A Ga atom (bonded to 4 O; 3.69 Å from the defect) at an O vacancy (charge +2; the missing O was bonded to 2 In and 1 Ga; nearest metals In at 2.1 Å, Ga at 2.4 Å, In at 2.8 Å, In at 3.1 Å and In at 3.5 Å) in amorphous In-Ga oxide (In:Ga = 3:1) was studied in DFT (r2SCAN) (remark: not checked against measurements; a learned potential made the glass; includes a lasting rearrangement of the glass; without the cell's charged background, about 0.2 eV higher per unit of positive charge; with the core hole its sign may differ), where its initial-state Ga 1s binding-energy shift (relative to its element's mean in the defect-free film) equals 0.11 eV and its initial-state Ga 1s binding-energy shift (relative to the same atom without the defect) equals 0.20 eV.

Within scalar-relativistic Hartree-Fock, an isolated pair of neutral Ag and I atoms (lowest electronic state found, head-on collision, by centre-of-mass energy) (remark: not checked against measurements) is found to have a distance of closest approach (at 1000 eV) of 0.728 Å and a distance of closest approach (at 3000 eV) of 0.525 Å.

Within PBE0-D3(BJ)//ωB97X-D3(BJ), gaseous TeCl3 (name: tellurium trichloride) (remark: not checked against measurements) is found to have a vertical ionization energy of 9.26 eV, an adiabatic ionization energy of 7.85 eV, a vertical electron affinity of 2.90 eV and an anion vertical detachment energy of 3.80 eV.

an O vacancy holding one H in amorphous In-Zn oxide (In:Zn = 1:1) (0 charge state, H–Zn and H–In bond lengths 1.68 and 2.04 Å, shortest H···O distance 2.72 Å) was studied in DFT (r2SCAN) (remark: a learned potential made the glass), where its Bader charge of H equals -0.46 e.

Within DFT-PBEsol, the band of the Hf-O stretch of O bonded to Hf and Si (mixed with the skeletal bend at Si bonded to three C and O; one mode per cell) at the reacting site after the step O-H* + SiMe3Cl → O-SiMe3* + HCl on hydroxylated monoclinic HfO2(-111), with 2.3 terminal OH and 2.3 bridging OH per nm² (1.3 nm² cell) (remark: the product may have lower forms) is found to have a mean length of the stretching bonds of 2.013 Å.

An O atom (bonded to Mo, and to 2 Ru of the surface) of intact adsorbed MoO2Cl2 on Ru(0001), with a quarter layer of O in hcp hollows (2×2) (coverage 0.99 per nm²) was studied in r2SCAN ΔSCF on r2SCAN+rVV10 geometries (remark: not checked against measurements; at best metastable, as a reacted form is lower), where its core-level O 1s binding-energy shift (relative to O bonded to Mo in gaseous MoO2Cl2, after adding the adsorbate-free surface's work function) equals -3.38 eV, its initial-state part of the O 1s shift (relative to O bonded to Mo in gaseous MoO2Cl2, after adding the adsorbate-free surface's work function) equals -0.32 eV and its final-state (screening) part of the O 1s shift (relative to O bonded to Mo in gaseous MoO2Cl2, after adding the adsorbate-free surface's work function) equals -3.06 eV.

the gas-phase dissociative electron attachment e⁻ + Si(NMe2)(OEt) → Si(OEt)⁻ + NMe2 was studied in PBE0-D3(BJ)//ωB97X-D3(BJ) (remark: not checked against measurements), where its thermochemical threshold energy at 0 K equals 3.26 eV.

Within r2SCAN+rVV10 on rev-vdW-DF2 geometries, an ordered monolayer of the carboxylic acid C3H6O2 (R-COOH → RCOO* + ½ H2, R = ethyl) on uncoated TiN(100) substrate (areal density 3.2 nm⁻², 2-molecule supercell) (remark: not checked against measurements) is found to have a reaction energy per molecule (from the uncoated surface and the gas, negative if favourable) of -2.61 eV and a work function of the uncoated surface of 2.79 eV.

Within r2SCAN+rVV10//rev-vdW-DF2, SiF2 on the Ru/Si-terminated CsCl-type RuSi(110) surface (remark: the same calculation in rev-vdW-DF2 missed its lab check) is found to have an adsorption energy (negative if bound) of -2.74 eV and a formation energy (against HF(g), SiH4(g) and H2(g)) of -3.59 eV.

gaseous NbH3Cp2 (10 Pa in 100 Pa of N2) was studied in unimolecular rate theory on CCSD(T)//PBE0-D3(BJ) (remark: the same calculation in ωB97M-V missed its lab check on main-group rates; the fastest channel needs a change of spin, so may be far slower), where its log10 of an upper bound on the total one-step unimolecular decomposition rate in s⁻¹ (100 °C) equals 3.8, its log10 of an upper bound on the total one-step unimolecular decomposition rate in s⁻¹ (200 °C) equals 5.7, its log10 of an upper bound on the total one-step unimolecular decomposition rate in s⁻¹ (300 °C) equals 6.4 and its log10 of an upper bound on the total one-step unimolecular decomposition rate in s⁻¹ (400 °C) equals 6.7.

the cleavage of the Al–O bond by aqueous F⁻ in the Al(OH)F(H2O)-OAl(OH)2(H2O) cluster model of Al2O3 (3 additional explicit waters, etchant concentration 1 mol/L, via initial coordination of the entering group to the metal) was studied in LC-ωPBE-D3(BJ)/SMD//B3LYP-D4 (remark: this method missed its lab check; the metal has fewer neighbors than in many solids, so may react far more easily than its film; the metal may hold too few waters; ωB97M-V's barriers on metals are below measured ones; forms with a further bridge, which can be much lower, were left out), where its Gibbs energy barrier at 25 °C (largest rise from the reactants or any minimum reached first) equals 25.6 kJ/mol and its log10 of the Eyring rate per bond in s⁻¹ (25 °C, 1 mol/L of etchant) equals 8.3.

ZrO2:(Si,Ce) in the polar Pca2₁ phase, on 6.25% and 6.25% of cation sites respectively (fully relaxed, one Zr28Si2Ce2O64 special quasirandom structure (SQS), single-domain, x_1 along the long axis and x_3 along P, with P referenced to fluorite) was studied in r2SCAN+rVV10 (remark: not checked against measurements), where its piezoelectric constant d33 equals -4.0 pm/V, its piezoelectric constant d31 equals -4.2 pm/V, its piezoelectric constant d32 equals -4.1 pm/V, its piezoelectric constant d15 equals -5.3 pm/V, its piezoelectric constant d24 equals 14.7 pm/V and its piezoelectric constant d33,f of a clamped film (along c) equals -6.48 pm/V.

Ga_S defect in a free-standing 2H-WS2 monolayer was studied in dielectric-dependent range-separated hybrid r2SCAN (remark: such values missed their lab check), where its transition level above valence band (+1/0) equals 1.03 eV, its transition level below conduction band (+1/0) equals 1.90 eV, its transition level relative to the vacuum level (+1/0) equals -5.40 eV, its transition level above valence band (0/-1) equals 2.08 eV, its transition level below conduction band (0/-1) equals 0.85 eV and its transition level relative to the vacuum level (0/-1) equals -4.35 eV.

Within PBEsol on r2SCAN+rVV10 geometries, a shorted FeCAP made of (001)-oriented Pca21 Hf0.5Zr0.5O2 and Mo(110) electrodes (8 cation planes thick, ordered alloy, bcc Mo strained to fit the film, abrupt single-domain model, polarization counted from cubic fluorite, with Y in place of all the outermost cations and 1/2 O removed for each outermost cation at its top interface, at the top electrode) (remark: the same calculation in r2SCAN+rVV10 missed its lab check; includes any change in the interface's bonding) is found to have a change in the electron barrier on polarization switching (pointing away from the electrode minus toward it) of 1.98 eV.

Within r2SCAN ΔSCF on HSE06 geometries, a Ge atom (bonded to 2 O at 1.75 to 1.76 Å and 2 Ge at 2.41 to 2.42 Å; 2.5 Å into the Ge from the interface) in a stack of GeO2 on Ge(001) (model 2) (remark: atoms' shifts narrowly missed their lab check; one small model of the interface) is found to have a core-level Ge 2p binding-energy shift (relative to the mean line inside the Ge) of 0.61 eV.

BH2* dissociation to BH* + H* at the (321) surface of molybdenum was studied in harmonic transition-state theory on optB88-vdW//rev-vdW-DF2 (remark: the same calculation in rev-vdW-DF2 missed its lab check on barriers), where its log10 of the forward rate constant in s⁻¹ (200 °C) equals 9.9, its log10 of the forward rate constant in s⁻¹ (300 °C) equals 10.5, its log10 of the forward rate constant in s⁻¹ (400 °C) equals 10.9 and its log10 of the backward rate constant in s⁻¹ (300 °C, per site at unit coverages) equals 8.8.

GaAs (F-43m, no. 216) ([100] tensile test at a constant confining pressure of 4 GPa, other stresses relaxed, stress and strain measured from the hydrostatically compressed state) was studied in DFT (r2SCAN), where its strain enthalpy (at 1% tensile strain) equals 0.6 meV/atom, its strain enthalpy (at 2.5% tensile strain) equals 3.9 meV/atom, its strain enthalpy (at 5% tensile strain) equals 15.7 meV/atom, its strain enthalpy (at 7.5% tensile strain) equals 35.9 meV/atom, its strain enthalpy (at 10% tensile strain) equals 64.2 meV/atom and its strain enthalpy (at 12.5% tensile strain) equals 100.6 meV/atom.

A Ga atom (bonded to 4 O; 3.70 Å from the defect) at an O vacancy (charge +2; the missing O was bonded to 1 Ga and 2 Zn; nearest metals Ga at 1.9 Å, Zn at 2.9 Å, Ga at 2.9 Å, Zn at 3.0 Å and Zn at 3.1 Å) in amorphous Ga-Zn oxide (Ga:Zn = 2:1) was studied in DFT (r2SCAN) (remark: such values missed their lab check; a learned potential made the glass), where its quadrupole coupling C_Q of ⁷¹Ga equals 19.6 MHz and its field-gradient asymmetry η equals 0.19.

An O atom (bonded to 2 In and 1 Ga; 3.09 Å from the defect) at interstitial H (charge -1; as H on metal; nearest metals Ga at 1.7 Å, In at 2.0 Å, Ga at 3.1 Å, Ga at 3.2 Å and Ga at 3.2 Å) in amorphous indium-gallium oxide (1:5 In:Ga) was studied in DFT (r2SCAN) (remark: such values missed their lab check; a learned potential made the glass; usually not the lowest form at this charge; includes a lasting rearrangement of the glass), where its quadrupole coupling C_Q of ¹⁷O equals 5.38 MHz and its field-gradient asymmetry η equals 0.21.

a free-standing (101) film of 2 cation layers cut from tetragonal (P42/nmc) Hf0.5Zr0.5O2 (indexed on a 3.6 × 3.6 × 5.2 Å cell, Hf and Zr in alternate planes, with 4 × (O replaced by 2 F) on each face per 45 Å² cell) was studied in r2SCAN+rVV10 (remark: not checked against measurements; the film left that phase as it relaxed, and what it became depends on the search; the phase may yet survive in DFT), where its spacing between cation layers 1 and 2 (counted from the surface, mean of both faces) equals 3.368 Å.

the aqueous cleavage of the Si-O bond of Si(OSiH3)2(CH3)-OSiH3 (a cluster model of a low-k organosilicate) by water (3 further explicit waters, in pure water, associative path) was studied in ωB97M-V/C-PCM//B3LYP-D4 (remark: this method missed its lab check), where its Gibbs energy of the reactant complex relative to the separated reactants (25 °C) equals 31.0 kJ/mol, its Gibbs energy of the first transition state relative to the separated reactants (Si-O forms and 2 H transfers, 25 °C) equals 123.5 kJ/mol, its Gibbs energy of the first intermediate relative to the separated reactants (adduct, 25 °C) equals 114.2 kJ/mol, its Gibbs energy of the second intermediate relative to the separated reactants (adduct, 25 °C) equals 102.4 kJ/mol, its Gibbs energy of the third transition state relative to the separated reactants (Si-O breaks and 3 H transfers, 25 °C) equals 117.6 kJ/mol and its Gibbs energy of the product complex relative to the separated reactants (25 °C) equals 34.2 kJ/mol.

The reaction N-H* + SiH3(NiPr2) → N-SiH3* + HNiPr2 (first ligand exchange) on AlN(10-10) surface terminated by one NH2 per top-layer Al and one H per top-layer N (cell cross-section 0.93 nm² parallel to the surface) was studied in r2SCAN+rVV10, where its length of the new Si-N bond in the product equals 1.71 Å.

Within RPBE on r2SCAN geometries, 1/6[-1-12](111) slip in TaC (Fm-3m, no. 225) (remark: not checked against measurements) is found to have a unstable stacking fault energy (relaxed only along the normal) of 1545 mJ/m² and a fault energy after the whole slip (relaxed only along the normal) of 577 mJ/m².

one Ag atom on free-standing pristine monolayer 1H-MoS2, at 2% biaxial tension (where it lands) was studied in r2SCAN+rVV10, where its Bader charge of Ag equals 0.51 e, its shortest Ag-S distance equals 2.59 Å and its shortest Ag-Mo distance equals 3.30 Å.